- tetragonal FeBi2 (I4/mcm), (101) face, d_slab = 10.9 Å: WC near-Fermi-level density of states (DOS, window half-width ≈ 0.2 eV) 0.921 states/eV per atom, DOS spin polarization near EF -41.35 %, largest on-site spin moment 2.686 μ_B
- orthorhombic GaBNP (Pmc2_1), Ge_B center, on 1 of 8 sublattice sites: r2SCAN+D3(BJ) theoretical widest DOS gap near the Fermi level EF 0.462 eV, theoretical HOMO-LUMO gap 0.000 eV
- orthorhombic ordered BeCu2Si0.5Ge0.5Se4 (Imm2): r²SCAN formation energy per atom -0.42 eV atom⁻¹
- trigonal MgZrSb2 (P-3m1), (10-10) face, d_slab = 14.1 Å: r²SCAN mean NN distance 2.895 Å, extent of the slab's atomic coordinates along the surface normal 13.19 Å, minimum interatomic distance 2.814 Å
- monoclinic SbAlTe3 (P2_1/m), (010) face, d_slab = 4.0 Å: HSE theoretical electronic band gap 2.34 eV
- cubic ErTl (Pm-3m), (110) face, d_slab = 5.3 Å: GGA-PBEsol DOS spin polarization near EF -84.28 %, largest on-site spin moment 2.355 μ_B
- Nb3Co4Ag (C2/m): GGA-PBEsol near-Fermi-level density of states (DOS, window half-width ≈ 0.4 eV) 0.926 states/eV per atom, DOS spin polarization near EF 1.00 %, largest on-site spin moment 1.005 μ_B
- BaGa5 (P6/mmm), (11-20) surface, 9.1 Å film: r2SCAN+SOC (remark: doubtful: it includes the strain energy of another functional's geometry) surface energy σ 0.55 J/m^2
- Pt4Au, film, in (101) orientation,, ≈10-Å-thick layer, film plane {531} in the underlying cubic frame, outermost Pt exchanged for Pd: GGA-PBEsol near-Fermi-level density of states (DOS, window half-width ≈ 0.2 eV) 1.509 states/eV per atom
- Y3MnAl3Si2 (P-62m), Sc substituting for Y, 1 in 9: GGA-PBEsol (remark: not the ground state) substitution energy E_sub 0.15 eV
- monoclinic Pb4SnSe2Te3 (Cm), (010) face, d_slab = 4.4 Å: HSE CBM depth below vacuum 3.29 eV
- tetragonal Zr5Ag (P4/mmm), (101) face, d_slab = 6.1 Å: GGA-PBEsol work function 3.57 eV
- trigonal RhPd2In6 (P-3m1), (10-10) face, d_slab = 7.8 Å: GGA-PBEsol work function 4.20 eV
- monoclinic Sc3Ta2NbC6 (C2/m), (010) face, d_slab = 14.3 Å: MS-PBEl (remark: doubtful: it includes the strain energy of another functional's geometry) surface energy σ 3.04 J/m^2
- CoRhAs2P2 (Pc): GGA-PBEsol atomic volume 15.0 A^3/atom
- δ-platinum dibismuthide: GGA-PBEsol compression modulus 91 GPa